First-principles data

Calculations on ScPd5Sb in P4/mmm with LAK (remark: doubtful: it includes the strain energy of another functional's geometry) yield a formation energy from the elements of -0.61 eV per atom.
With HSE06, we obtain for U2Cr3Si in #194 (remark: doubtful: it includes the strain energy of another functional's geometry) a formation energy from the elements of 0.42 eV per atom.
Calculations on BaTa2As2O11 in #166 with SevenNet-l3i5 (machine-learned potential) yield a formation energy from the elements of -2.23 eV per atom.
With r2SCAN, we obtain for Ti4RhCo3 in P4/mmm a formation energy from the elements of -0.53 eV per atom.
Calculations on Cs5AgO2Te in #123 with LDA (remark: doubtful: it includes the strain energy of another functional's geometry) yield a formation energy from the elements of -1.12 eV per atom.
With MS0, we obtain for InS in Pm-3m a formation energy from the elements of -0.06 eV per atom. In experiments on InS (Pnnm), the formation enthalpy is -138.1 kJ/mol (298.15 K).
With HSE06, we obtain for YNbO4 in I41/amd (remark: doubtful: it includes the strain energy of another functional's geometry) a formation energy from the elements of -3.27 eV per atom.
With PBEsol, we obtain for RhSn2 in #225 a formation energy from the elements of -0.45 eV per atom.